{"compound": "PdSn", "space_group": "Pnma", "system": "+1.6% uniaxial strain along [010], other dimensions held", "method": "r²SCAN", "mean distance to the nearest neighbour [Å]": 2.677, "shortest distance from Sn to its first shell of neighbours [Å]": 2.677, "longest distance from Sn to its first shell of neighbours [Å]": 2.828}
{"compound": "TaHf2P3", "space_group": "Immm", "system": "at 3 GPa", "method": "r²SCAN", "lattice constant a [Å]": 3.621, "lattice constant b [Å]": 5.129, "lattice constant c [Å]": 10.88, "density [g/cm³]": 10.36, "mean distance to the nearest neighbour [Å]": 2.548, "mean distance from the Hf site to its 6 nearest neighbours [Å]": 2.571}
{"compound": "SnO2", "space_group": "#122", "experiment": "SnO2 (P42/mnm): band gap = 3.47 eV (298 K)", "method": "HSE06", "theoretical band gap [eV]": 4.12}
{"compound": "face-centered cubic Pd", "system": "(111) biaxial strain, ε = -1.5%", "method": "PBEsol", "density of states within about 0.2 eV of the Fermi level [states/eV per atom]": 2.138, "mean Fermi velocity [10⁵ m/s]": 3.074, "energy relative to the unstrained cell [meV/atom]": 6.028, "mean in-plane stress, positive in tension [GPa]": -5.061}
{"compound": "NiAg2CuSn2", "space_group": "#71", "method": "SevenNet-l3i5 (machine-learned potential)", "volume [Å³/atom]": 18.4}
{"compound": "PdGeS2Se", "space_group": "#12", "system": "(010) biaxial strain, ε = +1.5%", "method": "MN12-SX", "theoretical band gap [eV]": 2.05}
{"compound": "Cs2PbTe2", "space_group": "Ibam", "system": "+2.4% biaxial strain in the (001) plane", "method": "B1WC", "theoretical band gap [eV]": 2.27}
{"compound": "Cs3RbO2", "space_group": "#115", "method": "LDA", "volume [Å³/atom]": 27.3}
{"compound": "TiCo2B4", "space_group": "#71", "method": "LDA", "remark": "doubtful: it includes the strain energy of another functional's geometry", "formation energy [eV/atom]": -0.72}
{"compound": "ZrBi2Sb", "space_group": "#36", "method": "PBEsol", "density of states within about 0.2 eV of the Fermi level [states/eV per atom]": 0.483, "shear modulus (Hill average) [GPa]": 40.26, "Young's modulus (Hill average) [GPa]": 102.2, "Poisson's ratio (Hill average)": 0.270, "longitudinal speed of sound in a polycrystal [km/s]": 3.567, "transverse speed of sound in a polycrystal [km/s]": 2.003}
{"compound": "FePd", "space_group": "Pmma", "method": "LDA", "orbital moment of the most magnetic element [μB]": 0.080}
{"compound": "Au3Cu7", "space_group": "#12", "method": "vdW-DF3-opt2", "density of states within about 0.2 eV of the Fermi level [states/eV per atom]": 0.284}
{"compound": "NaSb3O4Br2", "space_group": "Amm2", "method": "PBEsol", "formation energy [eV/atom]": -1.37}
{"compound": "MnFe2PtPd2", "space_group": "#10", "system": "lattice parameters set to MnFe2PtNi2 values", "method": "PBEsol", "magnetic moment [μB/atom]": 1.50}
{"compound": "rocksalt SnSe", "space_group": "#225", "system": "(111) biaxial strain, ε = +0.75%", "method": "HSE06", "energy relative to the unstrained cell [meV/atom]": 0.737, "mean in-plane stress, positive in tension [GPa]": 0.583}
{"compound": "CdHg2Zn2Se5", "space_group": "R3m", "method": "HSE06", "theoretical smallest direct gap [eV]": 0.665, "hole mass (harmonic mean over directions) [m_e]": 0.198}